DFT results

When BaCoZn₂Ga in P4/mmm, no. 123 is calculated with r2SCAN, the mean Bader charge (Ba) is 1.18 e, the mean Bader charge (Co) is -0.61 e, the mean Bader charge (Zn) is -0.17 e and the mean Bader charge (Ga) is -0.22 e.
We ran r2SCAN on Ba5CaZn4 in P4/mmm and found that its mean Bader charge (Ba) is 0.97 e, its mean Bader charge (Ca) is -0.36 e and its mean Bader charge (Zn) is -1.12 e.
When LaCo₂AsN in Cmcm, no. 63 is calculated with r2SCAN, the mean Bader charge (La) is 1.71 e, the mean Bader charge (Co) is 0.30 e, the mean Bader charge (As) is -0.80 e and the mean Bader charge (N) is -1.51 e.
When Pd₂AuBi₂ in C2/m, no. 12 is calculated with r2SCAN, the mean Bader charge (Pd) is -0.32 e, the mean Bader charge (Au) is -0.41 e and the mean Bader charge (Bi) is 0.52 e.
When Ni₃In in P6₃/mmc, no. 194 is calculated with r2SCAN, the mean Bader charge (Ni) is -0.17 e and the mean Bader charge (In) is 0.51 e.
We ran r2SCAN on SrLaZn₃ in Cmcm, no. 63 and found that its mean Bader charge (Sr) is 1.35 e, its mean Bader charge (La) is 1.08 e and its mean Bader charge (Zn) is -0.81 e.
We ran r2SCAN on BaMg₂Ga₂N₄ in Cm, no. 8 and found that its mean Bader charge (Ba) is 1.40 e, its mean Bader charge (Mg) is 1.68 e, its mean Bader charge (Ga) is 1.53 e and its mean Bader charge (N) is -1.95 e.
When Ba₆N₂Te₃ in R3̄c, no. 167 is calculated with r2SCAN+rVV10, the mean Bader charge (Ba) is 1.33 e, the mean Bader charge (N) is -1.83 e and the mean Bader charge (Te) is -1.43 e.